Computed values

1. Cs2LiMnBr6 (P-3m1): r2SCAN+U+rVV10 volume 30.6 Å³/atom